First-principles data

TiOsP [P-62m] by r2SCAN meta-GGA => net magnetic moment μ 0.00 μB per atom
La3CuSi2 [Pnma] by r²SCAN+rVV10 (remark: the magnetic order is undecided) => net magnetic moment μ 0.30 μB per atom
Fe2Co2Ge [R-3m] by r2SCAN meta-GGA => net magnetic moment μ 1.72 μB per atom
NbMnGe [P-62m] by r2SCAN meta-GGA => net magnetic moment μ 0.00 μB per atom
YScSe2 [R-3m] by r²SCANh => net magnetic moment μ 0.00 μB per atom
defect chalcopyrite ZnGa2Te4 [I-4] by HSE06+D3 => net magnetic moment μ 0.00 μB per atom
Pd5B [P21/c] by r2SCAN meta-GGA => net magnetic moment μ 0.00 μB per atom
Sm2Ir3Ga9 [Cmcm] by r2SCAN meta-GGA (remark: 4f moments left out) => net magnetic moment μ 0.00 μB per atom